Simulation summary

Formula & Case & Functional & Remark & Isotropic hyperfine constant A_iso of ¹¹⁵In [MHz] & Weakest principal hyperfine coupling to the indium-115 nucleus [MHz] & ¹¹⁵In hyperfine coupling tensor principal component (intermediate in magnitude) [MHz] & ¹¹⁵In hyperfine interaction along the principal axis of strongest coupling [MHz] \\
\hline
amorphous InGaZnO4 of low density (5.53 g/cm³) & In atom (neighbours O at 2.07, 2.09, 2.22, 2.32, 2.35 and 2.39 Å; nearest metal Ga at 2.91 Å; 3.73 Å from the defect) at interstitial H (charge 0; as H on metal; nearest metals Zn at 1.8 Å, Zn at 1.8 Å, Zn at 3.4 Å, Zn at 3.4 Å and Ga at 3.5 Å) & LAK on r2SCAN geometries & a learned potential made the glass; the isotropic part lacks core polarization; this form is never the stable one in HSE06 & -21.7 & -21.2 & -21.9 & -22.0 \\